Simulation summary

formula, space group, method, magnetic moment [Bohr magnetons per atom]
Sr₂Hg₄Nb₃O₁₀, Cmmm, r2SCAN+rVV10, 0.00